threefold-coordinated oxygen vacancy adjacent to Sc in HfO2 at Δμ(O) = −4 eV was studied in VASP (PBEsol, Makov-Payne) (remark: Fermi level 2 eV below the conduction edge), where its formation energy equals 1.07 eV.